NiSi₂ (nickel disilicide) (space group Fm-3m, no. 225), point defect Ta_Ni by r2SCAN meta-GGA (remark: not checked against measurements) → elastic dipole P, with P_ij = P δ_ij (positive for expansion of the host) 15.9 eV
bare TiN(100) vs. amorphous SiO₂ (4.1 OH nm⁻²), initial uptake of tricarbonyl(1,3-cyclohexadiene)ruthenium after the inhibitor butanethiol (100 Pa; a layer with a one-molecule gap in each cell wherever it stays), precursor partial pressure 10 Pa by transition-state theory on optB88-vdW//r2SCAN+rVV10 (no better than guessing on published processes) (remark: r2SCAN+rVV10 missed its lab check on sticking probabilities; first steps on ideal surfaces, not a film's selectivity; one patch of a glass that a learned potential made; the limits are for a further step that takes 1 s or no time; the slab has a lower form; this approach missed its lab check on selectivity; uptake on SiO2 may be too low; uptake on TiN(100) is rough) → lower-bound estimate of the decadic logarithm of the uptake-rate ratio of TiN(100) to SiO₂ at 150 °C -28.2, lower-bound estimate of the decadic logarithm of the uptake-rate ratio of TiN(100) to SiO₂ at 250 °C -23.0, lower-bound estimate of the decadic logarithm of the uptake-rate ratio of TiN(100) to SiO₂ at 350 °C -19.5, upper limit of the common logarithm of the ratio of the uptake rate on the (100) surface of TiN to that on SiO₂ at 150 °C -19.7, upper limit of the common logarithm of the ratio of the uptake rate on the (100) surface of TiN to that on SiO₂ at 250 °C -14.6, upper limit of the common logarithm of the ratio of the uptake rate on the (100) surface of TiN to that on SiO₂ at 350 °C -12.6
Br-covered RuAl(110) at a coverage of 1.0 Br atoms/nm², starting from the clean surface, surface area of 1.00 nm² per cell by rev-vdW-DF2//r2SCAN+rVV10 (remark: r2SCAN+rVV10 missed its lab check on level shifts; r2SCAN+rVV10's magnetism here may be an artefact) → work function 4.98 eV, work-function difference, modified minus unmodified surface 0.05 eV
amorphous In-Ga-O with In:Ga = 1:1, In atom (neighbours O at 2.04, 2.07, 2.11, 2.15 and 2.31 Å; nearest metal Ga at 3.03 Å; 5.08 Å from the defect) at an O vacancy (charge +1; the missing O was bonded to 2 In and 1 Ga; nearest metals In at 2.0 Å, In at 3.0 Å, Ga at 3.1 Å, Ga at 3.2 Å and Ga at 3.3 Å) by r2SCAN meta-GGA (remark: a learned potential made the glass; this form is never the stable one in HSE06) → local s spin magnetization inside the PAW sphere 0.004 electrons, p spin population ρ_p inside the atom's PAW sphere 0.002 electrons, spin-up minus spin-down d occupation in the atom's PAW sphere 0.001 electrons
cubic indium arsenide (space group F-43m, no. 216), vacancy on As's site, +3 charge state, excluding phonon scattering by free carriers by PBEsol (partly with r2SCAN force constants) + T-matrix and Boltzmann transport (remark: the same calculation in r2SCAN missed its lab check on dopants that give free carriers; the defect's scattering is probably a little low; the host's gap nearly or wholly closes in this functional; a lower structure may have been missed; this charge state may not be the stable one) → threshold defect concentration (10% decrease in lattice thermal conductivity κ_lat, 300 K) 2.1e+18 per cm³, threshold defect concentration (50% decrease in lattice thermal conductivity κ_lat, 300 K) 3.6e+19 per cm³
ZrO₂ in the polar orthorhombic Pca2_1 structure with Al replacing 12.5% and Si replacing 6.25% of the cations, charge-balanced by vacancies on 3.12% of the O sites, cell and ions relaxed to zero stress, single Zr₂₆Al₄Si₂O₆₂ SQS cell by DFT (PBEsol) (remark: the polar phase is strongly distorted; linear only in small fields) → mean static relative permittivity at constant strain 29.0, static relative permittivity ε_r along the long axis a at constant strain 21.8, strain-clamped static dielectric constant ε_bb 29.3, static relative permittivity ε_r along the polar c-axis at constant strain 35.8
Si dangling bond (backed by two Si and one O) near the interface of SiO2 on Si(001) under 1.5% biaxial compression, depth in Si = 0.8 Å, relative to interface 2 by TASK (remark: one site in one model; the same calculation in HSE06 failed its lab check) → U_eff = E(q+1) + E(q−1) − 2E(q) at q = 0 0.85 eV
an isolated pair of neutral Na and Re atoms, lowest electronic state found, relative to the separate atoms by scalar-relativistic LDA (remark: not checked against measurements) → interatomic potential at 0.6 Å 650.3 eV, interatomic potential at 0.7 Å 372.9 eV, interatomic potential at 0.8 Å 227.8 eV
O vacancy near the interface of SiO₂ on 4H-SiC, polar (0001)/(000-1) faces, 0.9 Å into the amorphous SiO2 from interface 1, the Si face, (0001), of 4H-SiC against SiO2, total charge 0, reaction: Si-Si + H2O → Si-OH + H-Si by r2SCAN meta-GGA (remark: one path at one site in one model; the bonds that change differ from those named; an end point may not be fully relaxed; not checked against measurements) → energy change from the isolated neutral site and gaseous H₂O to the initial state -0.38 eV, energy of the reaction-path end point relative to the neutral site and H₂O at infinite separation -0.63 eV
otherwise unpassivated GaN(11-20) surface, reaction NH3(g) + C2H5* → NH2* + C2H6(g) (exchange with a surface group; the molecule's H atom bonds to the surface group's C atom, and the rest of the molecule stays on the surface) at a surface Ga atom, H on an adjacent N, 1.14 nm² surface cell by r2SCAN+rVV10 (remark: not checked against measurements) → adsorption energy before reaction (negative if bound) -1.46 eV, net reaction energy including product desorption, from separated reactants to separated products -0.51 eV, product-complex energy relative to the separated reactants (products adsorbed, not yet desorbed) -0.90 eV, ΔE_des of the gaseous product 0.39 eV
aqueous conversion of [NiCl(OH)(H2O)4] (octahedral, triplet) to [NiCl(OH)(H2O)3] (square pyramidal, triplet), H₂O(l) used to balance the equation by PBE0-D3(BJ)/SMD//B3LYP-D4 with no outer waters (remark: not checked against measurements) → standard Gibbs energy difference (products − reactants) at 25 °C 8.0 kJ mol⁻¹
HfZrO₄ (HZO) (space group Pc, no. 7), W_Hf–F_O pair, ordered alloy, lowest-energy configuration for each charge state by r2SCAN meta-GGA (remark: the supercell may bias an open shell's anisotropy; not checked against measurements) → minimum principal component of the elastic dipole tensor, charge state -1, Fermi level at the valence band maximum (positive for expansion) 2.8 eV, elastic dipole P_mid (intermediate eigenvalue, positive for outward expansion of the crystal), charge -1, E_F = VBM 7.1 eV, maximum principal elastic dipole, charge -1, E_F − E_VBM = 0 (positive for expansion) 10.9 eV
the Σ19 (532)[-111] symmetric tilt grain boundary in diamond-cubic Ge by r2SCAN meta-GGA (remark: from thin grains and few k-points, so it can be tenths of an eV off; a lower structure may exist; may depend on the cell's size) → theoretical forbidden gap 0.42 eV
gaseous MoClBr4⁻, triplet, anion of: tetrabromochloromolybdenum by B2GP-PLYP-D3(BJ)//ωB97X-D3(BJ) (remark: the singlet is spin-contaminated, so the true gap is probably about twice this) → singlet–triplet electronic energy gap (E_S − E_T) 0.36 eV
non-crystalline In–Ga–Zn oxide with [In]:[Ga]:[Zn] = 10:1:1, In atom (bonded to 5 O; 3.73 Å from the defect) at an O vacancy holding one H (charge -1; as H on metal; the missing O was bonded to 4 In; nearest metals In at 1.7 Å, In at 1.9 Å, In at 2.2 Å, In at 3.1 Å and In at 3.7 Å) by HSE06 on r2SCAN geometries (remark: such values missed their lab check, which had only other elements; a learned potential made the glass; it may ionize in a larger cell; metals trap two of the electrons, and in HSE06 such forms are almost never as stable as charge +1) → ¹¹⁵In C_Q -102 MHz
non-crystalline In–Ga–Zn oxide with [In]:[Ga]:[Zn] = 2:1:1, 99 O atoms, pristine, quenched model 6 by r2SCAN meta-GGA (remark: not checked against measurements; a learned potential made the glass) → initial-state O 1s core-electron binding energy (CEBE) relative to the mean of all O atoms, averaged across the 11 with bonds to 3 In and 1 Ga 0.19 eV, initial-state O 1s core-electron binding energy (CEBE) relative to the mean of all O atoms, averaged across the 10 with bonds to 3 In and 1 Zn 0.11 eV, mean O 1s core-level binding-energy shift in the initial-state approximation for the 4 sites bonded to 4 In, with respect to the mean of all O sites -0.19 eV, initial-state O 1s core-electron binding energy (CEBE) relative to the mean of all O atoms, averaged across the 8 with bonds to 1 In and 2 Ga 0.11 eV, average initial-state O 1s XPS chemical shift from the overall mean binding energy for the 3 atoms coordinated to 1 In, 2 Ga and 1 Zn 0.28 eV, average initial-state O 1s XPS chemical shift from the overall mean binding energy for the 4 atoms coordinated to 1 In, 1 Ga and 1 Zn -0.18 eV
IrSi (iridium monosilicide) (space group Pnma, no. 62), 0.2 atomic percent excess iridium by r2SCAN + dilute-defect thermodynamics (remark: this method missed its lab check on diffusion in compounds; the perfect crystal would probably distort at 0 K; the crystal distorts easily, so it may depend on the cell; may not be converged with the cell's size) → Q_eff (Si interstitial, ∥ c, 300 °C), formation plus migration 4.61 eV
ZnInGaO4 (space group R3m), V on In's site, ordered model, charge +2, no free-carrier scattering, 1e20 defects/cm³, averaged over directions by HSE06 (partly with r2SCAN force constants) + T-matrix and Boltzmann transport (remark: the same calculation in r2SCAN missed its lab check on dopants that give free carriers; the change in the bonds probably reaches beyond the atoms calculated; the real, disordered material conducts heat much less well) → LTC at 300 K with the defect modelled solely by its mass difference ΔM 24.2 W/mK
adatom of Au on free-standing pentagonal monolayer PdSe₂ by rev-vdW-DF2 (remark: such values missed their lab check) → E(0/+1) - E_VBM -0.14 eV, donor ionization energy (0/+1) 1.53 eV, (+1/0) charge transition level relative to the vacuum level -5.74 eV, acceptor ionization energy (-1/0) 0.94 eV, E_CBM - E(-1/0) 0.45 eV, (0/-1) charge transition level relative to the vacuum level -4.66 eV
amorphous Ga-Zn-O with Ga:Zn = 5:1, O atom (bonded to 2 Ga and 1 Zn; 3.67 Å from the defect) at an O vacancy (charge +2; the missing O was bonded to 4 Ga; nearest metals Ga at 1.9 Å, Ga at 2.1 Å, Ga at 2.2 Å, Ga at 2.4 Å and Ga at 3.6 Å) by r2SCAN meta-GGA (remark: not checked against measurements; a learned potential made the glass; without the cell's charged background, about 0.2 eV higher per unit of positive charge; with the core hole its sign may differ) → O 1s XPS binding energy shift (initial-state approximation) referenced to the mean of all O sites in the defect-free film 0.49 eV, initial-state O 1s core-level shift (CLS) from the same atom's binding energy in the pristine structure 0.10 eV
Si (silicon) (space group Fd-3m, no. 227), intrinsic stacking fault on (111), ε_zz = +3% (z ∥ plane normal), enthalpy at the corresponding fixed σ_zz, repeat distance 45 Å by r2SCAN meta-GGA (remark: not checked against measurements; a shift away from the gap comes only from the repetition) → theoretical band-gap shrinkage 0.018 eV, valence band maximum relative to that of the perfect crystal 0.055 eV, CBM shift relative to the perfect crystal 0.038 eV
ZrNi4Zn (space group F-43m), r2SCAN structure by r2SCAN+SOC + Boltzmann transport with a constant relaxation time (remark: the same calculation in r2SCAN missed its lab check on Hall coefficients for a constant mean free path) → ordinary Hall coefficient R_0 in the weak-field limit at 295 K (negative for electron-like carriers) 3.67 ×10⁻¹⁰ m³/C
decomposition of surface-bound CH₃C(CH₃)NH to surface-bound CH₃C(CH₃)N and hydrogen adatom on W(110) by harmonic transition-state theory on rev-vdW-DF2 (remark: this method missed its lab check on barriers) → base-10 logarithm of the forward reaction rate constant in s⁻¹ at 200 °C 8.2, base-10 logarithm of the forward reaction rate constant in s⁻¹ at 300 °C 9.1, base-10 logarithm of the forward reaction rate constant in s⁻¹ at 400 °C 9.8, common logarithm of the rate constant of the back reaction in s⁻¹ per site, at 300 °C and unit coverages -1.2, log10 of the reactive uptake coefficient per gas-surface collision at T = 300 °C 0.0
amorphous Hf₂Si₂O₅N₂ network, reaction Hf-O + H2O → Hf-OH + H-O of one molecule with one Hf-O bond, at one 2.02 Å bond picked for a low transition state, with the attacked Hf bonded to 3 O and 2 N, and the leaving O to 3 Hf at angles of 122° and 133° to the bond, with the molecule beside it, before it reacts by r2SCAN+rVV10 (remark: a learned potential made the glass; other bonds change too) → net Bader charge of the hafnium atom under attack 2.56 e, atoms-in-molecules (AIM) net charge of the leaving oxygen -1.29 e, Bader charge on the O atom of the molecule -1.34 e, net atomic charge of the transferred H from Bader analysis 0.67 e